First-principles data

1. TaMo3CN [Imm2, no. 44], (100) surface plane, 4.3 Å film: PBEsol density of states within about 0.2 eV of the Fermi level 0.706 states/eV per atom